Computed values

| compound | symmetry | case | functional | result | measured |
|---|---|---|---|---|---|
| Ru2B | #194 | - | r²SCAN | D_calc 10.45 g/cm^3; formation energy with respect to competing phases 60 meV per atom; E_coh 6.44 eV per atom; D(EF) 0.46 per eV per atom | - |
| ZnSi2O5 | #66 | NSP calculation | r2SCAN+U | D_calc 2.89 g/cm^3 | - |
| Sc2PbB | #194 | - | PBEsol | D_calc 6.50 g/cm^3; formation energy with respect to competing phases 363 meV per atom; D(EF) 0.84 per eV per atom | - |
| YCo2B2 | #139 | - | r²SCAN | D_calc 6.45 g/cm^3; formation energy with respect to competing phases -48 meV per atom; E_coh 5.70 eV per atom; D(EF) 0.30 per eV per atom | - |
| Sc3Ti5N8 | #166 | - | r²SCAN | D_calc 5.01 g/cm^3; formation energy with respect to competing phases 8 meV per atom; E_coh 6.64 eV per atom; D(EF) 0.36 per eV per atom | - |
| SrSn2Bi | P4/mmm | - | r²SCAN | D_calc 7.40 g/cm^3; formation energy with respect to competing phases 120 meV per atom; E_coh 3.04 eV per atom; D(EF) 0.65 per eV per atom | - |
| LiSc5Zr3N9 | #8 | - | r²SCAN | D_calc 5.06 g/cm^3; formation energy with respect to competing phases 9 meV per atom; E_coh 6.56 eV per atom; D(EF) 0.11 per eV per atom | - |
| TiWO4 | Cmcm | - | r2SCAN+rVV10 | D_calc 7.67 g/cm^3; formation energy with respect to competing phases 28 meV per atom; E_coh 6.85 eV per atom; D(EF) 0.34 per eV per atom | - |
| LiAl2PS2 | #36 | - | r²SCAN | D_calc 2.15 g/cm^3; formation energy with respect to competing phases 14 meV per atom; E_coh 4.23 eV per atom | - |
| BaPt3 | #166 | - | r²SCAN | D_calc 12.18 g/cm^3; formation energy with respect to competing phases -1 meV per atom; E_coh 5.47 eV per atom; D(EF) 0.53 per eV per atom | - |
| Fe4CoAlSi4 | #160 | - | r²SCAN | D_calc 6.78 g/cm^3; formation energy with respect to competing phases 27 meV per atom; E_coh 4.88 eV per atom; D(EF) 0.27 per eV per atom | - |
| NaSrI2Br | #62 | - | r²SCAN | D_calc 4.19 g/cm^3; formation energy with respect to competing phases 28 meV per atom; E_coh 3.23 eV per atom | - |
| Hf3CO4 | #63 | - | r²SCAN | D_calc 9.02 g/cm^3; formation energy with respect to competing phases 133 meV per atom; E_coh 7.75 eV per atom | - |
| In3GaSb4 | #215 | - | r2SCAN+rVV10 | D_calc 5.66 g/cm^3; formation energy with respect to competing phases 12 meV per atom; E_coh 2.96 eV per atom | - |
| WGe2 | #180 | - | r²SCAN | D_calc 12.09 g/cm^3; E_coh 5.02 eV per atom; D(EF) 0.206 per eV per atom | WGe2 (MoSi2 type, I4/mmm): density = 12.1 g/cm³ (X-ray density, Ge-rich limit of homogeneity range, X-ray powder diffraction) |
| Na7BiMg2HgTeO12 | C2 | - | r²SCAN | D_calc 5.41 g/cm^3; formation energy with respect to competing phases 45 meV per atom; E_coh 3.80 eV per atom | - |